With r2SCAN+rVV10, we obtain for Hf2Sb3Te in P4mm a net magnetic moment of 0.00 μB/atom.
With r²SCAN, we obtain for bcc SF6 in Im-3m, no. 229 a density of 2.39 g/cm³ and a cohesive energy of 3.09 eV/atom. Measurements on SF6 (phase not stated) find a density of 2.863 g/cm³ (77.95 K).
With r2SCAN+rVV10, we obtain for wurtzite-stannite Cu2HgGeS4 in Pmn21 a net magnetic moment of 0.00 μB/atom.
With r²SCAN, we obtain for the (011) surface of monoclinic Na4CuTeO6 in P2/c, no. 13 a surface energy of 0.73 J/m2.
With r²SCAN, we obtain for the (011) surface of m-Ag2Mo2O7 a surface energy of 0.38 J/m2.
Calculations on orthorhombic CdHfO3 in Pnma, no. 62 with r²SCAN yield a bulk modulus of 189 GPa.
Calculations on hexagonal Nb3Te4 in P6_3/m, no. 176 with DFT-LDA yield a mean surface energy of the equilibrium shape of 0.752 J/m², a share of the equilibrium shape on its main form of face of 48 %, a flatness of the equilibrium shape of 1, an elongation of the equilibrium shape of 1.34, a sphericity of the equilibrium shape of 0.94 and a formation energy of a 5 nm particle of -0.349 eV per atom.
With the study of doping limits (r2SCAN+rVV10, against HSE06's band edges), we obtain for monoclinic Cd3Te2S in Cc, no. 9 a n-type doping limit below the conduction-band bottom of -0.49 eV and a p-type doping limit above the valence-band top of -0.18 eV.
With r2SCAN+rVV10, we obtain for cubic Na3AsSe3 in P2_13, no. 198 a formation energy of -0.95 eV/atom.
Calculations on monoclinic BiScO4 in P2/c, no. 13 with r²SCAN yield a bulk modulus of 151 GPa.
Calculations on the (001) surface of LaNi2P2 in I4/mmm (no spin) with GGA-PBEsol yield a surface energy of 1.38 J/m2.
Calculations on the (001) surface of tetragonal CaTiPd6 in P4/mmm, no. 123 with RPA, on RPBE's structures yield an adsorption energy of H in the RPA of -0.71 eV, an adsorption energy of CO in the RPA of -1.21 eV and an adsorption energy of H less that of CO in the RPA of 0.49 eV.
Calculations on a neutral Te vacancy in WTe4O5F20 in P-1 with r2SCAN+rVV10 yield a change of the net moment by a vacancy of 0.00 μB.
With r2SCAN+rVV10, we obtain for CdSnSbP in I212121 a net magnetic moment of 0.00 μB/atom.
Calculations on trigonal KNaTeO3 in P-3, no. 147 with r²SCAN yield a volume of 17.9 Å³/atom.
With r²SCAN, we obtain for cubic Sc7NbN8 in Fm-3m, no. 225 a volume of 11.2 Å³/atom.
Calculations on the (100) surface of monoclinic NiRhTe4 in C2/m, no. 12 with r²SCAN yield an adsorption energy of H by r2SCAN of 0.37 eV, an adsorption energy of O by r2SCAN of 1.63 eV and an adsorption energy of H less that of O by r2SCAN of -1.26 eV.
Calculations on orthorhombic Cu2GeSe3 with r2SCAN+rVV10 yield an elongation of the equilibrium shape of 1.01, a flatness of the equilibrium shape of 1.11, a share of the equilibrium shape on its main form of face of 28 %, a mean surface energy of the equilibrium shape of 0.508 J/m², a formation energy of a 5 nm particle of -0.195 eV per atom and a sphericity of the equilibrium shape of 0.92.
Calculations on tetragonal ZrFe4Al8 in I4/mmm, no. 139 with r²SCAN yield a density of 4.81 g/cm³, an energy above competing phases of -30 meV/atom, a cohesive energy of 4.46 eV/atom and a states at Fermi level of 0.42 per eV per atom.
Calculations on monoclinic GeSiSe3 in P2_1/c, no. 14 with HSE yield a computed band gap of 2.34 eV.
With r²SCAN, we obtain for cubic Ni32C in Pm-3m, no. 221 (NM calculation) a formation energy of 0.12 eV/atom.
Calculations on orthorhombic Nd3FeO6 in Cmc2_1, no. 36 with r²SCAN yield a bulk modulus of 136 GPa.
With the study of a defect in HSE06 (with r2SCAN's lattice and size correction), we obtain for Nb on Ga's site in ScGa7N8 in Cm a defect's donor level by HSE06, below the conduction-band bottom of 0.31 eV and a defect's deepest level by HSE06, from the nearer band edge of 0.81 eV.
With r²SCAN, we obtain for monoclinic Ca2ZnIrO6 in P2_1/c, no. 14 a largest atomic moment of 1.13 μB, a magnetisation of 0.00 T and a lead of parallel spins over the best other order of -31 meV per magnetic atom.
With r²SCAN, we obtain for rhombohedral Ni2PdSi4 in R-3m, no. 166 a net magnetic moment of 0.00 μB/atom.
Calculations on tetragonal ordered Mg0.75Zn0.25Te in I-42m, no. 121 with HSE yield a computed band gap of 2.98 eV.
Calculations on the (118) surface of tetragonal HfIr2 in I4_1/amd, no. 141 with r²SCAN yield a surface energy of 2.71 J/m2.
Calculations on the (210) surface of tetragonal LaPt2Zn9 in I4_1/amd, no. 141 with the study of adsorption in HSE06+D4 (starting from r2SCAN's structures) yield an adsorption energy of OH by HSE06+D4 of -1.18 eV, an adsorption energy of Cl by HSE06+D4 of -1.98 eV and an adsorption energy of Cl less that of OH by HSE06+D4 of -0.81 eV.
Calculations on MgInGaTe4 in I-4 with HSE06+D3 yield a computed band gap of 2.00 eV.
Calculations on rock-salt ZrN (compare: structure) with RPBE against the same structure relaxed again yield an energy in RPBE above the lower structure in its try's report of 5 meV per atom.
Calculations on the (221) surface of monoclinic Cu2CdSnSeS3 in Cm, no. 8 with HSE06, as a correction to r2SCAN+rVV10 yield an ionisation energy by HSE06 of 5.76 eV and an electron affinity by HSE06 of 4.60 eV.
Calculations on tetragonal HoMn2Ge2 in I4/mmm, no. 139 with r²SCAN (remark: 4f moments left out) yield a net magnetic moment of 0.00 μB/atom.